When chalcopyrite CdSnSb2 is calculated with PET-MAD-S 1.6 (machine-learned potential), the volume is 34.9 Å³/atom. We ran r2SCAN on BiSO (I4/mmm) and found that its volume is 18.9 Å³/atom.